Relaxed structures from a DFT study of the step Me* → CH2* + H* (earlier: Me is adsorbed alone) on bare Ir(111)

They can include metastable forms, forms that only their symmetry keeps from distorting, and reference structures, such as a clean host or a free molecule. Many lattices were held, and may come from another functional. Learned potentials proposed many of the starting structures, and made any amorphous part.

A slab (1 C, 3 H and 64 Ir atoms), relaxed in r2SCAN+rVV10 with the first 32 atoms held:
68
Lattice="10.8437 0 0 -5.4218 9.3909 0 0 0 19" pbc="T T F"
Ir 0 1.565 4.75
Ir 2.711 1.565 4.75
Ir 5.422 1.565 4.75
Ir 8.133 1.565 4.75
Ir -1.355 3.913 4.75
Ir 1.355 3.913 4.75
Ir 4.066 3.913 4.75
Ir 6.777 3.913 4.75
Ir -2.711 6.261 4.75
Ir 0 6.261 4.75
Ir 2.711 6.261 4.75
Ir 5.422 6.261 4.75
Ir -4.066 8.608 4.75
Ir -1.355 8.608 4.75
Ir 1.355 8.608 4.75
Ir 4.066 8.608 4.75
Ir 1.355 0.783 6.963
Ir 4.066 0.783 6.963
Ir 6.777 0.783 6.963
Ir 9.488 0.783 6.963
Ir 0 3.13 6.963
Ir 2.711 3.13 6.963
Ir 5.422 3.13 6.963
Ir 8.133 3.13 6.963
Ir -1.356 5.478 6.963
Ir 1.355 5.478 6.963
Ir 4.066 5.478 6.963
Ir 6.777 5.478 6.963
Ir -2.711 7.826 6.963
Ir 0 7.826 6.963
Ir 2.711 7.826 6.963
Ir 5.422 7.826 6.963
Ir 0.009 0.002 9.157
Ir 2.714 0.002 9.159
Ir -1.345 2.347 9.156
Ir 4.067 2.347 9.156
Ir 6.783 2.345 9.156
Ir 1.361 2.359 9.176
Ir -2.701 4.693 9.16
Ir 0.016 4.686 9.178
Ir 2.704 4.685 9.176
Ir 5.422 4.692 9.159
Ir -4.061 7.04 9.156
Ir -1.348 7.036 9.16
Ir 1.361 7.034 9.156
Ir 4.069 7.035 9.157
Ir 0.005 9.387 9.156
Ir 2.717 9.388 9.155
Ir -0.007 1.554 11.335
Ir 2.726 1.551 11.337
Ir 5.427 1.562 11.34
Ir 8.135 1.561 11.339
Ir -1.367 3.906 11.337
Ir 4.086 3.907 11.337
Ir 6.781 3.911 11.341
Ir -2.71 6.26 11.342
Ir 0 6.274 11.337
Ir 2.717 6.272 11.335
Ir 5.426 6.259 11.341
Ir -4.063 8.605 11.341
Ir -1.352 8.606 11.341
Ir 1.361 8.608 11.339
Ir 4.072 8.605 11.342
Ir 1.361 3.909 11.462
C 1.347 3.918 13.58
H 1.344 2.888 13.941
H 0.454 4.435 13.935
H 2.239 4.433 13.941

A slab (1 C, 3 H and 64 Ir atoms), relaxed in rev-vdW-DF2 with the first 32 atoms held:
68
Lattice="10.8437 0 0 -5.4218 9.3909 0 0 0 19" pbc="T T F"
Ir 0 1.565 4.75
Ir 2.711 1.565 4.75
Ir 5.422 1.565 4.75
Ir 8.133 1.565 4.75
Ir -1.355 3.913 4.75
Ir 1.355 3.913 4.75
Ir 4.066 3.913 4.75
Ir 6.777 3.913 4.75
Ir -2.711 6.261 4.75
Ir 0 6.261 4.75
Ir 2.711 6.261 4.75
Ir 5.422 6.261 4.75
Ir -4.066 8.608 4.75
Ir -1.355 8.608 4.75
Ir 1.355 8.608 4.75
Ir 4.066 8.608 4.75
Ir 1.355 0.783 6.963
Ir 4.066 0.783 6.963
Ir 6.777 0.783 6.963
Ir 9.488 0.783 6.963
Ir 0 3.13 6.963
Ir 2.711 3.13 6.963
Ir 5.422 3.13 6.963
Ir 8.133 3.13 6.963
Ir -1.356 5.478 6.963
Ir 1.355 5.478 6.963
Ir 4.066 5.478 6.963
Ir 6.777 5.478 6.963
Ir -2.711 7.826 6.963
Ir 0 7.826 6.963
Ir 2.711 7.826 6.963
Ir 5.422 7.826 6.963
Ir 0.007 0.002 9.172
Ir 2.713 0.002 9.173
Ir -1.347 2.348 9.17
Ir 4.066 2.348 9.17
Ir 6.781 2.346 9.17
Ir 1.36 2.359 9.19
Ir -2.702 4.693 9.174
Ir 0.014 4.687 9.192
Ir 2.703 4.686 9.19
Ir 5.421 4.693 9.172
Ir -4.062 7.041 9.17
Ir -1.349 7.037 9.174
Ir 1.36 7.035 9.17
Ir 4.068 7.036 9.172
Ir 0.003 9.389 9.17
Ir 2.715 9.388 9.17
Ir -0.007 1.556 11.364
Ir 2.724 1.553 11.365
Ir 5.426 1.563 11.37
Ir 8.134 1.562 11.368
Ir -1.367 3.906 11.367
Ir 4.083 3.908 11.365
Ir 6.779 3.912 11.369
Ir -2.711 6.261 11.371
Ir 0 6.274 11.367
Ir 2.715 6.272 11.364
Ir 5.425 6.26 11.37
Ir -4.064 8.606 11.37
Ir -1.354 8.607 11.369
Ir 1.359 8.609 11.368
Ir 4.071 8.606 11.371
Ir 1.36 3.91 11.492
C 1.342 3.92 13.619
H 1.339 2.882 13.981
H 0.442 4.442 13.974
H 2.242 4.44 13.981

A slab (1 C, 3 H and 64 Ir atoms), relaxed in PBEsol with the first 32 atoms held:
68
Lattice="10.8437 0 0 -5.4218 9.3909 0 0 0 19" pbc="T T F"
Ir 0 1.565 4.75
Ir 2.711 1.565 4.75
Ir 5.422 1.565 4.75
Ir 8.133 1.565 4.75
Ir -1.355 3.913 4.75
Ir 1.355 3.913 4.75
Ir 4.066 3.913 4.75
Ir 6.777 3.913 4.75
Ir -2.711 6.261 4.75
Ir 0 6.261 4.75
Ir 2.711 6.261 4.75
Ir 5.422 6.261 4.75
Ir -4.066 8.608 4.75
Ir -1.355 8.608 4.75
Ir 1.355 8.608 4.75
Ir 4.066 8.608 4.75
Ir 1.355 0.783 6.963
Ir 4.066 0.783 6.963
Ir 6.777 0.783 6.963
Ir 9.488 0.783 6.963
Ir 0 3.13 6.963
Ir 2.711 3.13 6.963
Ir 5.422 3.13 6.963
Ir 8.133 3.13 6.963
Ir -1.356 5.478 6.963
Ir 1.355 5.478 6.963
Ir 4.066 5.478 6.963
Ir 6.777 5.478 6.963
Ir -2.711 7.826 6.963
Ir 0 7.826 6.963
Ir 2.711 7.826 6.963
Ir 5.422 7.826 6.963
Ir 0.008 0.002 9.144
Ir 2.713 0.002 9.145
Ir -1.346 2.348 9.143
Ir 4.066 2.348 9.143
Ir 6.782 2.346 9.142
Ir -2.702 4.693 9.146
Ir 5.421 4.692 9.145
Ir -4.062 7.041 9.142
Ir -1.349 7.036 9.146
Ir 1.36 7.035 9.143
Ir 4.068 7.035 9.143
Ir 0.004 9.388 9.142
Ir 2.716 9.388 9.142
Ir 1.36 2.359 9.162
Ir 0.015 4.687 9.164
Ir 2.703 4.686 9.162
Ir -0.008 1.554 11.31
Ir 2.726 1.551 11.312
Ir 5.426 1.563 11.314
Ir 8.134 1.561 11.313
Ir -1.369 3.906 11.312
Ir 4.086 3.907 11.311
Ir 6.78 3.912 11.314
Ir -2.711 6.261 11.315
Ir -0.001 6.276 11.311
Ir 2.716 6.273 11.31
Ir 5.425 6.26 11.315
Ir -4.064 8.605 11.315
Ir -1.353 8.607 11.314
Ir 1.36 8.609 11.313
Ir 4.072 8.605 11.315
Ir 1.36 3.91 11.422
C 1.343 3.919 13.529
H 1.34 2.88 13.896
H 0.442 4.441 13.889
H 2.242 4.438 13.896

A slab (1 C, 3 H and 64 Ir atoms), relaxed in r2SCAN+rVV10 with the first 32 atoms held:
68
Lattice="10.8437 0 0 -5.4218 9.3909 0 0 0 19" pbc="T T F"
Ir 0 1.565 4.75
Ir 2.711 1.565 4.75
Ir 5.422 1.565 4.75
Ir 8.133 1.565 4.75
Ir -1.355 3.913 4.75
Ir 1.355 3.913 4.75
Ir 4.066 3.913 4.75
Ir 6.777 3.913 4.75
Ir -2.711 6.261 4.75
Ir 0 6.261 4.75
Ir 2.711 6.261 4.75
Ir 5.422 6.261 4.75
Ir -4.066 8.608 4.75
Ir -1.355 8.608 4.75
Ir 1.355 8.608 4.75
Ir 4.066 8.608 4.75
Ir 1.355 0.783 6.963
Ir 4.066 0.783 6.963
Ir 6.777 0.783 6.963
Ir 9.488 0.783 6.963
Ir 0 3.13 6.963
Ir 2.711 3.13 6.963
Ir 5.422 3.13 6.963
Ir 8.133 3.13 6.963
Ir -1.356 5.478 6.963
Ir 1.355 5.478 6.963
Ir 4.066 5.478 6.963
Ir 6.777 5.478 6.963
Ir -2.711 7.826 6.963
Ir 0 7.826 6.963
Ir 2.711 7.826 6.963
Ir 5.422 7.826 6.963
Ir 1.363 2.347 9.149
Ir 2.709 0.001 9.15
Ir -1.35 2.347 9.154
Ir 4.067 2.348 9.156
Ir 6.784 2.344 9.151
Ir -2.704 4.694 9.153
Ir 0.019 4.69 9.166
Ir 2.708 4.7 9.175
Ir 5.422 4.697 9.154
Ir -1.343 7.036 9.158
Ir 1.374 7.033 9.173
Ir 4.067 7.038 9.158
Ir 6.776 7.044 9.152
Ir 0.008 9.385 9.154
Ir 2.713 9.381 9.161
Ir 5.417 9.388 9.165
Ir 0.007 1.584 11.336
Ir 2.708 1.568 11.335
Ir 5.426 1.561 11.335
Ir 8.14 1.579 11.338
Ir -1.366 3.908 11.342
Ir 4.117 3.885 11.329
Ir 6.788 3.913 11.337
Ir -2.726 6.267 11.337
Ir -0.067 6.286 11.323
Ir 5.437 6.251 11.337
Ir -4.069 8.613 11.336
Ir -1.372 8.622 11.337
Ir 1.353 3.915 11.448
Ir 1.32 8.642 11.367
Ir 4.089 8.612 11.359
Ir 2.714 6.215 11.486
H 2.679 7.813 12.405
C 1.893 5.104 13.041
H 1.098 5.591 13.62
H 2.627 4.64 13.706

A slab (1 C, 3 H and 64 Ir atoms), relaxed in rev-vdW-DF2 with the first 32 atoms held:
68
Lattice="10.8437 0 0 -5.4218 9.3909 0 0 0 19" pbc="T T F"
Ir 0 1.565 4.75
Ir 2.711 1.565 4.75
Ir 5.422 1.565 4.75
Ir 8.133 1.565 4.75
Ir -1.355 3.913 4.75
Ir 1.355 3.913 4.75
Ir 4.066 3.913 4.75
Ir 6.777 3.913 4.75
Ir -2.711 6.261 4.75
Ir 0 6.261 4.75
Ir 2.711 6.261 4.75
Ir 5.422 6.261 4.75
Ir -4.066 8.608 4.75
Ir -1.355 8.608 4.75
Ir 1.355 8.608 4.75
Ir 4.066 8.608 4.75
Ir 1.355 0.783 6.963
Ir 4.066 0.783 6.963
Ir 6.777 0.783 6.963
Ir 9.488 0.783 6.963
Ir 0 3.13 6.963
Ir 2.711 3.13 6.963
Ir 5.422 3.13 6.963
Ir 8.133 3.13 6.963
Ir -1.356 5.478 6.963
Ir 1.355 5.478 6.963
Ir 4.066 5.478 6.963
Ir 6.777 5.478 6.963
Ir -2.711 7.826 6.963
Ir 0 7.826 6.963
Ir 2.711 7.826 6.963
Ir 5.422 7.826 6.963
Ir 2.708 0.003 9.166
Ir -1.35 2.348 9.171
Ir 1.36 2.349 9.168
Ir 4.065 2.349 9.168
Ir 6.783 2.345 9.167
Ir -2.703 4.694 9.17
Ir 0.017 4.69 9.182
Ir 2.709 4.701 9.196
Ir 5.421 4.697 9.169
Ir -4.068 7.044 9.167
Ir -1.346 7.039 9.169
Ir 1.375 7.031 9.185
Ir 4.066 7.039 9.18
Ir 0.008 9.385 9.172
Ir 2.716 9.383 9.172
Ir 5.419 9.387 9.182
Ir -0.055 6.291 11.349
Ir 0.002 1.58 11.365
Ir 2.708 1.569 11.364
Ir 5.423 1.564 11.366
Ir 8.138 1.57 11.368
Ir -1.362 3.909 11.371
Ir 4.116 3.885 11.356
Ir 6.789 3.911 11.368
Ir 5.449 6.246 11.362
Ir -2.722 6.269 11.366
Ir -4.065 8.614 11.367
Ir -1.373 8.622 11.367
Ir 1.324 8.637 11.366
Ir 4.07 8.613 11.401
Ir 1.357 3.922 11.477
Ir 2.697 6.243 11.539
H 3.315 7.452 12.649
C 1.937 5.069 13.098
H 2.702 4.609 13.744
H 1.136 5.527 13.703

A slab (1 C, 3 H and 64 Ir atoms), relaxed in PBEsol with the first 32 atoms held:
68
Lattice="10.8437 0 0 -5.4218 9.3909 0 0 0 19" pbc="T T F"
Ir 0 1.565 4.75
Ir 2.711 1.565 4.75
Ir 5.422 1.565 4.75
Ir 8.133 1.565 4.75
Ir -1.355 3.913 4.75
Ir 1.355 3.913 4.75
Ir 4.066 3.913 4.75
Ir 6.777 3.913 4.75
Ir -2.711 6.261 4.75
Ir 0 6.261 4.75
Ir 2.711 6.261 4.75
Ir 5.422 6.261 4.75
Ir -4.066 8.608 4.75
Ir -1.355 8.608 4.75
Ir 1.355 8.608 4.75
Ir 4.066 8.608 4.75
Ir 1.355 0.783 6.963
Ir 4.066 0.783 6.963
Ir 6.777 0.783 6.963
Ir 9.488 0.783 6.963
Ir 0 3.13 6.963
Ir 2.711 3.13 6.963
Ir 5.422 3.13 6.963
Ir 8.133 3.13 6.963
Ir -1.356 5.478 6.963
Ir 1.355 5.478 6.963
Ir 4.066 5.478 6.963
Ir 6.777 5.478 6.963
Ir -2.711 7.826 6.963
Ir 0 7.826 6.963
Ir 2.711 7.826 6.963
Ir 5.422 7.826 6.963
Ir 1.358 2.341 9.122
Ir 6.779 2.347 9.135
Ir -1.35 2.353 9.141
Ir 4.066 2.35 9.141
Ir -2.701 4.697 9.139
Ir 5.42 4.697 9.14
Ir -4.06 7.042 9.145
Ir -1.345 7.038 9.143
Ir 4.07 7.045 9.133
Ir -2.705 9.385 9.144
Ir 0.008 9.381 9.14
Ir 2.71 9.38 9.147
Ir 5.42 9.388 9.14
Ir 0.013 4.702 9.157
Ir 2.708 4.701 9.151
Ir 1.357 7.031 9.165
Ir 0.006 1.583 11.303
Ir 2.695 1.584 11.306
Ir 5.416 1.572 11.308
Ir 8.138 1.58 11.312
Ir -1.399 3.892 11.312
Ir 4.108 3.891 11.32
Ir 6.776 3.916 11.309
Ir -2.735 6.262 11.311
Ir 5.417 6.255 11.308
Ir -4.073 8.618 11.312
Ir -1.368 8.63 11.311
Ir 4.089 8.615 11.329
Ir 1.324 8.68 11.335
Ir 1.357 3.894 11.404
Ir 2.725 6.233 11.438
Ir -0.052 6.277 11.524
H 2.741 7.858 12.374
C 1.366 5.421 12.692
H -0.654 6.644 12.958
H 1.404 5.392 13.79
